compound & system & functional & remark & ΔEB(Hf 4f7/2) relative to the substrate line [eV] \\
\hline
hydroxylated m-HfO₂(1̄11) with terminal and bridging OH coverages of 2.3 and 2.3 nm⁻² & surface Hf atom (bonded to 7 O; 1.8 Å below the adsorbate-free surface's top heavy atom) beside reacted HBr (split into Br (on Hf) and H (on O)), surface concentration Γ = 0.76 nm⁻² & HSE06 ΔSCF on r2SCAN+rVV10 geometries & its lab check passed, but had no case like this; other products may be lower; less sure for a transition metal in a compound & 0.17 \\